Simulation summary

## B2 NiAl (Pm-3m), Ir on Al's site
RPBE results
remark: not checked against measurements
triply degenerate eigenvalue of the elastic dipole tensor (> 0 for dilatation of the crystal): 1.7 eV

## nickel disilicide (NiSi2) (Fm-3m), nickel-site copper (CuNi)
RPBE results
remark: not checked against measurements
triply degenerate eigenvalue of the elastic dipole tensor (> 0 for dilatation of the crystal): 4.7 eV

## fcc iridium (Fm-3m), substitutional copper dopant (CuIr)
RPBE results
remark: the same calculation in PBEsol missed its lab check
triply degenerate eigenvalue of the elastic dipole tensor (> 0 for dilatation of the crystal): -3.4 eV

## rock-salt titanium mononitride, titanium-site rhodium (RhTi)
RPBE results
remark: not checked against measurements
triply degenerate eigenvalue of the elastic dipole tensor (> 0 for dilatation of the crystal): 3.5 eV

## face-centered cubic aluminum, substitutional manganese dopant (MnAl)
RPBE results
remark: the same calculation in PBEsol missed its lab check
triply degenerate eigenvalue of the elastic dipole tensor (> 0 for dilatation of the crystal): -3.8 eV

## zinc-blende SiGe, zinc in an interstitial position (Zn_i), chemically ordered alloy, most stable configuration at every charge state
DD-r2SCAN results
remark: not checked against measurements
diagonal component of the isotropic elastic dipole tensor, P11 = P22 = P33 (charge state +2, EF at VBM, positive for lattice expansion): 7.2 eV

## periclase (magnesia), magnesium-site platinum (PtMg), minimum-energy configuration at every charge state
r2SCAN meta-GGA results
remark: the supercell may bias an open shell's anisotropy; not checked against measurements
isotropic elastic dipole in charge state 0 (positive for lattice expansion): 8.0 eV

## rock-salt titanium monocarbide, titanium-site palladium (PdTi)
r2SCAN meta-GGA results
remark: not checked against measurements
triply degenerate eigenvalue of the elastic dipole tensor (> 0 for dilatation of the crystal): 1.5 eV

## Ag (Fm-3m), Cr on Ag's site
r2SCAN meta-GGA results
remark: the same calculation in PBEsol missed its lab check
triply degenerate eigenvalue of the elastic dipole tensor (> 0 for dilatation of the crystal): -0.4 eV

## cubic gallium(III) phosphide, phosphorus-site germanium (GeP), minimum-energy configuration at every charge state
DD-r2SCAN results
remark: not checked against measurements
diagonal component of the isotropic elastic dipole tensor, P11 = P22 = P33 (charge state -1, EF at VBM, positive for lattice expansion): 3.2 eV

## tantalum metal (Ta) (Im-3m), substitutional manganese dopant (MnTa)
r2SCAN meta-GGA results
remark: the same calculation in PBEsol missed its lab check
triply degenerate eigenvalue of the elastic dipole tensor (> 0 for dilatation of the crystal): -9.4 eV

## diamond cubic silicon, lithium in an interstitial position (Li_i), lowest-energy structure on the migration pathway
DFT (PBEsol) results
remark: the same calculation in r2SCAN missed its lab check
diagonal component of the isotropic elastic dipole tensor, P11 = P22 = P33 (charge state +1, EF at VBM, positive for lattice expansion): 3.7 eV

## bcc niobium metal, substitutional magnesium dopant (MgNb)
RPBE results
remark: the same calculation in PBEsol missed its lab check
triply degenerate eigenvalue of the elastic dipole tensor (> 0 for dilatation of the crystal): 2.2 eV

## c-boron arsenide, arsenic-on-boron antisite (AsB), minimum-energy configuration at every charge state
DD-r2SCAN results
remark: not checked against measurements
diagonal component of the isotropic elastic dipole tensor, P11 = P22 = P33 (charge state +1, EF at VBM, positive for lattice expansion): 16.1 eV

## fluorite-type cobalt disilicide, cobalt-site germanium (GeCo)
r2SCAN meta-GGA results
remark: not checked against measurements
triply degenerate eigenvalue of the elastic dipole tensor (> 0 for dilatation of the crystal): 13.0 eV

## cobalt (Co) (Fm-3m), substitutional gold dopant (AuCo)
RPBE results
remark: this method missed its lab check
triply degenerate eigenvalue of the elastic dipole tensor (> 0 for dilatation of the crystal): 9.0 eV